First-principles data

## Ru₂NiAgAl₆ (Amm2), neutral ruthenium-site vacancy (next to 1 Ag, 9 Al and 4 Ru), calculated in a cell of 30 atoms
PBEsol results
N(E) within ~0.4 eV of EF: 0.269 states/eV per atom

## Ti₃WCu₂ (P4/mmm)
HLE17 results
N(E) within ~0.4 eV of EF: 1.203 states/eV per atom

## YAu₃ (Pmmn)
HSE06 results
N(E) within ~0.4 eV of EF: 0.314 states/eV per atom
Hill-averaged shear modulus GH: 31.35 GPa
aggregate Young's modulus Y (VRH): 85.79 GPa
Poisson's ratio from the Hill-averaged bulk and shear moduli: 0.368
longitudinal acoustic velocity (polycrystalline average): 3.250 km s⁻¹
transverse sound velocity vt of the polycrystalline aggregate: 1.485 km s⁻¹

## Sr2Ga3 (C2/c), Al substituting for Ga (site 3 of 3), 1 in 18
r2SCAN+D3(BJ) results
N(E) within ~0.4 eV of EF: 0.536 states/eV per atom